When the dissociation of adsorbed CH2C(CH)CH2 into adsorbed CH2C(C)CH2 and H on Ru(10-15) is calculated with optB88-vdW//rev-vdW-DF2 (remark: not checked against measurements), the energy change of the surface reaction, each species adsorbed on its own is -0.80 eV.
We ran rev-vdW-DF2//r2SCAN+rVV10 on the reaction Mo(NtBu)2(NMe2)2 → Mo(NtBu)2(NMe2)* + NMe2* (Mo(NtBu)2(NMe2)2 = bis(tert-butylimido)bis(dimethylamido)molybdenum) at a full inhibitor layer of ethanol (bound by EtOH → C2H5O* + ½ H2; 5.9 per nm²), less one molecule per cell, on bare Mo(110) (1.54 nm² cell) (remark: not checked against measurements; a product has no bond to the surface, and might desorb; the inhibitors move aside, over an unknown barrier; the reference layer relaxed to a lower form) and found that its energy of the adsorbed products relative to the separated reactants is 0.33 eV.